Ti3SnC in Pm-3m | DFT (PBEsol) (remark: without LO-TO splitting) | ω_max(Γ): 640 cm^-1
CuYS2 in P3m1, with the lattice vectors of YCuSe2 | PET-OMAD-S (machine-learned potential) (remark: without LO-TO splitting) | ω_max(Γ): 275 cm^-1